Computed values

Calculations on full-Heusler HfCo2Ga (-3% strain along the [111] axis, no transverse cell relaxation) with PBEsol+DMFT yield a largest long-lived d-shell local moment in the paramagnetic state of 0.375 Bohr magnetons, a largest instantaneous d-shell moment m_inst of 1.421 Bohr magnetons and a ratio of the quasiparticle effective mass to the band mass of 1.721.